Simulation summary

Calculations on an isolated pair of neutral Ca and As atoms (lowest electronic state found) with scalar-relativistic r2SCAN yield an energy of the highest occupied orbital at an internuclear distance of 1.1 Å of -1.81 eV, an energy of the highest occupied orbital at an internuclear distance of 1.2 Å of -3.08 eV, an energy of the highest occupied orbital at an internuclear distance of 1.3 Å of -3.12 eV, an energy of the highest occupied orbital at an internuclear distance of 1.4 Å of -3.18 eV, an energy of the highest occupied orbital at an internuclear distance of 1.5 Å of -3.22 eV and an energy of the highest occupied orbital at an internuclear distance of 1.6 Å of -3.25 eV. With scalar-relativistic r2SCAN, we obtain for an isolated pair of neutral C and I atoms (lowest electronic state found) an energy of the highest occupied orbital at an internuclear distance of 1.1 Å of -3.85 eV, an energy of the highest occupied orbital at an internuclear distance of 1.2 Å of -3.85 eV, an energy of the highest occupied orbital at an internuclear distance of 1.3 Å of -3.93 eV, an energy of the highest occupied orbital at an internuclear distance of 1.4 Å of -4.06 eV, an energy of the highest occupied orbital at an internuclear distance of 1.5 Å of -4.23 eV and an energy of the highest occupied orbital at an internuclear distance of 1.6 Å of -4.42 eV. With scalar-relativistic r2SCAN, we obtain for an isolated pair of neutral Co and Ta atoms (lowest electronic state found) an energy of the highest occupied orbital at an internuclear distance of 0.7 Å of -3.52 eV, an energy of the highest occupied orbital at an internuclear distance of 0.8 Å of -4.53 eV, an energy of the highest occupied orbital at an internuclear distance of 0.9 Å of -4.38 eV, an energy of the highest occupied orbital at an internuclear distance of 1 Å of -4.29 eV, an energy of the highest occupied orbital at an internuclear distance of 1.1 Å of -4.16 eV and an energy of the highest occupied orbital at an internuclear distance of 1.2 Å of -3.33 eV. With scalar-relativistic r2SCAN, we obtain for a two-atom system of uncharged Co and Cs in free space (minimum-energy electronic state among those found) an energy of the highest occupied orbital at an internuclear distance of 1.3 Å of -4.82 eV, an energy of the highest occupied orbital at an internuclear distance of 1.4 Å of -3.98 eV, an energy of the highest occupied orbital at an internuclear distance of 1.5 Å of -3.36 eV, an energy of the highest occupied orbital at an internuclear distance of 1.6 Å of -2.91 eV, an energy of the highest occupied orbital at an internuclear distance of 1.8 Å of -3.00 eV and an energy of the highest occupied orbital at an internuclear distance of 2 Å of -3.19 eV. With scalar-relativistic r2SCAN, we obtain for an isolated pair of neutral Cl atoms (lowest electronic state found) an energy of the highest occupied orbital at an internuclear distance of 0.45 Å of -6.96 eV, an energy of the highest occupied orbital at an internuclear distance of 0.5 Å of -5.79 eV, an energy of the highest occupied orbital at an internuclear distance of 0.6 Å of -3.53 eV, an energy of the highest occupied orbital at an internuclear distance of 0.7 Å of -3.86 eV, an energy of the highest occupied orbital at an internuclear distance of 0.8 Å of -3.12 eV and an energy of the highest occupied orbital at an internuclear distance of 0.9 Å of -3.86 eV. With scalar-relativistic r2SCAN, we obtain for a two-atom system of uncharged K and Ir in free space (minimum-energy electronic state among those found) an energy of the highest occupied orbital at an internuclear distance of 0.3 Å of -4.10 eV, an energy of the highest occupied orbital at an internuclear distance of 0.35 Å of -4.05 eV, an energy of the highest occupied orbital at an internuclear distance of 0.4 Å of -3.77 eV, an energy of the highest occupied orbital at an internuclear distance of 0.45 Å of -3.56 eV, an energy of the highest occupied orbital at an internuclear distance of 0.5 Å of -3.42 eV and an energy of the highest occupied orbital at an internuclear distance of 0.6 Å of -3.39 eV. With scalar-relativistic r2SCAN, we obtain for a two-atom system of uncharged In and Xe in free space (minimum-energy electronic state among those found) an energy of the highest occupied orbital at an internuclear distance of 0.35 Å of -1.41 eV, an energy of the highest occupied orbital at an internuclear distance of 0.4 Å of -1.68 eV, an energy of the highest occupied orbital at an internuclear distance of 0.45 Å of -3.50 eV, an energy of the highest occupied orbital at an internuclear distance of 0.5 Å of -4.97 eV, an energy of the highest occupied orbital at an internuclear distance of 0.6 Å of -5.30 eV and an energy of the highest occupied orbital at an internuclear distance of 0.7 Å of -4.42 eV. Calculations on a two-atom system of uncharged Be and Na in free space (minimum-energy electronic state among those found) with scalar-relativistic r2SCAN yield an energy of the highest occupied orbital at an internuclear distance of 0.25 Å of -5.43 eV, an energy of the highest occupied orbital at an internuclear distance of 0.3 Å of -5.38 eV, an energy of the highest occupied orbital at an internuclear distance of 0.35 Å of -4.33 eV, an energy of the highest occupied orbital at an internuclear distance of 0.4 Å of -3.50 eV, an energy of the highest occupied orbital at an internuclear distance of 0.45 Å of -3.20 eV and an energy of the highest occupied orbital at an internuclear distance of 0.5 Å of -3.11 eV. With scalar-relativistic r2SCAN, we obtain for an isolated pair of neutral Sb and I atoms (lowest electronic state found) an energy of the highest occupied orbital at an internuclear distance of 0.35 Å of -1.95 eV, an energy of the highest occupied orbital at an internuclear distance of 0.4 Å of -2.03 eV, an energy of the highest occupied orbital at an internuclear distance of 0.45 Å of -5.09 eV, an energy of the highest occupied orbital at an internuclear distance of 0.5 Å of -6.16 eV, an energy of the highest occupied orbital at an internuclear distance of 0.6 Å of -4.88 eV and an energy of the highest occupied orbital at an internuclear distance of 0.7 Å of -4.42 eV. With scalar-relativistic r2SCAN, we obtain for a two-atom system of uncharged Cu and Pb in free space (minimum-energy electronic state among those found) an energy of the highest occupied orbital at an internuclear distance of 1.4 Å of -5.11 eV, an energy of the highest occupied orbital at an internuclear distance of 1.5 Å of -4.89 eV, an energy of the highest occupied orbital at an internuclear distance of 1.6 Å of -4.58 eV, an energy of the highest occupied orbital at an internuclear distance of 1.8 Å of -4.32 eV, an energy of the highest occupied orbital at an internuclear distance of 2 Å of -4.17 eV and an energy of the highest occupied orbital at an internuclear distance of 2.2 Å of -4.08 eV. Calculations on an isolated pair of neutral Cu and Ga atoms (lowest electronic state found) with scalar-relativistic r2SCAN yield an energy of the highest occupied orbital at an internuclear distance of 0.6 Å of -5.20 eV, an energy of the highest occupied orbital at an internuclear distance of 0.7 Å of -6.32 eV, an energy of the highest occupied orbital at an internuclear distance of 0.8 Å of -5.94 eV, an energy of the highest occupied orbital at an internuclear distance of 0.9 Å of -5.41 eV, an energy of the highest occupied orbital at an internuclear distance of 1 Å of -5.14 eV and an energy of the highest occupied orbital at an internuclear distance of 1.1 Å of -4.67 eV. Calculations on an isolated pair of neutral Cl and K atoms (lowest electronic state found) with scalar-relativistic r2SCAN yield an energy of the highest occupied orbital at an internuclear distance of 1.6 Å of -3.02 eV, an energy of the highest occupied orbital at an internuclear distance of 1.8 Å of -4.22 eV, an energy of the highest occupied orbital at an internuclear distance of 2 Å of -5.02 eV and an energy of the highest occupied orbital at an internuclear distance of 2.2 Å of -5.36 eV.